With r²SCAN+rVV10, we obtain for the band of the rock of SiH3 bonded to Si (mixed with the motion of the slab's own bonds; 2 modes per cell) at the reacting site after the step SiH3Cl(g) → SiH3* + Cl* (at two bonded surface atoms (bare Si and bare Si)) on Si(110) covered with hydrogen except at the reacting site (1.3 nm² surface cell) (remark: the product may have lower forms) a lowest harmonic frequency in the band of 522 1/cm and a position of the band's highest-lying mode in the harmonic approximation of 540 1/cm.
With r²SCAN+rVV10, we obtain for the band of the antisymmetric deformation of CH3 bonded to N (mixed with the antisymmetric deformation of CH3 bonded to C; scissor of CH2 bonded to C and N; 6 modes per cell) at the reacting site after the step N-H* + Hf(NEtMe)4 → N-Hf(NEtMe)3* + HNEtMe on NH2/NH-terminated β-Si3N4(0001) (6.0 NH2 nm⁻², 6.0 NH nm⁻²) (1.5 nm² surface cell) (remark: such values missed their lab check in r2SCAN+rVV10; the product may have lower forms) a lowest harmonic frequency in the band of 1454 1/cm, a position of the band's highest-lying mode in the harmonic approximation of 1507 1/cm, a harmonic wavenumber for polarization perpendicular to the surface of 1486 1/cm and a harmonic wavenumber ν̃ probed by an in-plane electric field of 1475 1/cm.
Calculations on the band of the C-H stretch of CH2 bonded to C and N (the lower in wavenumber of 2 such; 5 modes per cell) at the reacting site after the step N-H* + Hf(NEtMe)4 → N-Hf(NEtMe)3* + HNEtMe on (101)-oriented alpha-cristobalite SiO2 with 4.9 surface NH2 sites per nm² (1.6 nm² surface cell) with r²SCAN+rVV10 (remark: such values missed their lab check in r2SCAN+rVV10; one of several forms of this termination; the product may have lower forms) yield a lowest harmonic frequency in the band of 2896 1/cm, a position of the band's highest-lying mode in the harmonic approximation of 2979 1/cm, a harmonic wavenumber for polarization perpendicular to the surface of 2933 1/cm and a harmonic wavenumber ν̃ probed by an in-plane electric field of 2916 1/cm.
With r²SCAN+rVV10, we obtain for the band of the symmetric C-H stretch of CH3 bonded to C (2 modes per cell) at the reacting site after the step O-H* + Hf(MeCp)2Me(OMe) → O-Hf(MeCp)2(OMe)* + CH4 on hydroxylated α-Al2O3(0001) slab bearing 15.3 bridging OH per square nanometer of surface (1.4 nm² surface cell) (remark: such values missed their lab check in r2SCAN+rVV10; the product may have lower forms) a lowest harmonic frequency in the band of 2992 1/cm and a position of the band's highest-lying mode in the harmonic approximation of 3005 1/cm.
Calculations on the band of the antisymmetric deformation of CH3 bonded to Si (6 modes per cell) at the reacting site after the step O-H* + SiMe3(NMe2) → O-SiMe3* + HNMe2 on (OH + H)/Ge(100)-(2×1) with one pair on every dimer and all pairs oriented alike along the row (1.3 nm² surface cell) with r²SCAN+rVV10 (remark: the product may have lower forms) yield a lowest harmonic frequency in the band of 1418 1/cm and a position of the band's highest-lying mode in the harmonic approximation of 1450 1/cm.
Calculations on the band of the wag of NH2 bonded to Ga (mixed with the torsion of NH3 bonded to Ga; the 2nd highest in wavenumber of 3 such; 3 modes per cell) on GaN(0001) with 0.75 ML NH2 and 0.25 ML NH3 on the top-layer Ga atoms (1.0 nm² surface cell) with r²SCAN+rVV10 (remark: the slab has an unscreened polarization field) yield a lowest harmonic frequency in the band of 634 1/cm, a position of the band's highest-lying mode in the harmonic approximation of 655 1/cm, a harmonic wavenumber for polarization perpendicular to the surface of 655 1/cm and a harmonic wavenumber ν̃ probed by an in-plane electric field of 635 1/cm.
With r²SCAN+rVV10, we obtain for the band of the symmetric C-H stretch of CH3 bonded to N (2 modes per cell) at the reacting site after the step SiMe3(NMe2) → SiMe3* + NMe2* on bare AlN(10-10) (0.9 nm² cell) (remark: the product may have lower forms) a lowest harmonic frequency in the band of 2889 1/cm, a position of the band's highest-lying mode in the harmonic approximation of 2915 1/cm, a harmonic wavenumber for polarization perpendicular to the surface of 2912 1/cm and a harmonic wavenumber ν̃ probed by an in-plane electric field of 2893 1/cm.
With r²SCAN+rVV10, we obtain for the band of the Si-H stretch of SiH bonded to three C (mixed with the Si-H stretch of SiH3 bonded to C; the lower in wavenumber of 2 such; 2 modes per cell) at the reacting site after the step SiH4(g) → SiH3* + H* (at two bonded surface atoms (bare Si and bare C)) on SiC(11-20) (4H polytype, otherwise H-capped) (1.1 nm² surface cell) (remark: the product may have lower forms) a lowest harmonic frequency in the band of 2155 1/cm, a position of the band's highest-lying mode in the harmonic approximation of 2176 1/cm, a harmonic wavenumber for polarization perpendicular to the surface of 2156 1/cm and a harmonic wavenumber ν̃ probed by an in-plane electric field of 2161 1/cm.
With r²SCAN+rVV10, we obtain for the band of the antisymmetric C-H stretch of CH3 bonded to Ru and Si (2 modes per cell) at the reacting site before the step Cl* + SiMe3* → SiMe3Cl (earlier: SiMe3Cl dissociates at its bond to Cl) on Ru(0001) (clean) (1.0 nm² surface cell) (remark: such values missed their lab check in r2SCAN+rVV10) a lowest harmonic frequency in the band of 3101 1/cm and a position of the band's highest-lying mode in the harmonic approximation of 3106 1/cm.